Crystal, System, Theory, Remark, Result
reaction Rh(MeCp)(chd)* → Rh(cyclo[CH2CHCHCHCHCH])(MeCp)* + H* on Rh(211) precovered with 7.9 O per nm², "1.78 nm² cell, chd: 1,3-cyclohexadiene", optB88-vdW//rev-vdW-DF2, "the same calculation in rev-vdW-DF2 missed its lab check on clean surfaces' barriers; the surface itself rearranges; the layer rearranges into a higher form than its reference, and a lower one may exist; it binds differently on the clean surface; the clean surface's value is doubtful", "change in transition-state energy from the clean surface, with both energies relative to the gas 2.84 eV"
Hf(cyclo[CCHCHCHCH])Cp(NH)Cl adsorbed on Hf/N-terminated HfN(100), -, rev-vdW-DF2, -, internal Hf-Cl bond length of the adsorbate 2.60 Å; internal Hf-N bond length of the adsorbate 2.01 Å
amorphous indium-gallium oxide (1:5 In:Ga), "Ga atom (neighbours O at 1.87, 1.89, 1.96, 1.97 and 2.03 Å; nearest metal Ga at 2.97 Å; 3.92 Å from the defect) at an O vacancy (charge +2; the missing O was bonded to 3 Ga; nearest metals Ga at 2.1 Å, Ga at 2.4 Å, Ga at 3.0 Å, Ga at 3.1 Å and Ga at 3.6 Å)", LAK ΔSCF on r²SCAN geometries, "not checked against measurements; a learned potential made the glass; includes a lasting rearrangement of the glass; without the cell's charged background, about 0.2 eV higher per unit of positive charge", Ga 2p binding energy relative to the average for gallium in the defect-free film -0.36 eV
α-Al2O3, "substitutional Zn impurity at the Al site next to a substitutional La impurity at the Al site, net charge -1 e", DFT (r2SCAN), "such values missed their lab check, which had only other elements", initial-state Al 2p core-level shift ΔE_B with respect to the perfect crystal for the atom at 2.4 Å from the defect centre -0.64 eV; initial-state Al 2p core-level shift ΔE_B with respect to the perfect crystal for the atom at 4.1 Å from the defect centre -0.60 eV